Calculated properties

SrBa2As (R3m) was studied in r2SCAN+rVV10, where its Sr magnetic moment equals 0.14 μ_B.